First-principles data

Formula, Theory, Remark, Work of interfacial separation [J m⁻²]
RuB2 (001)/TeO2 (101), r2SCAN+rVV10, this method failed a lab check: work of separation, 1.51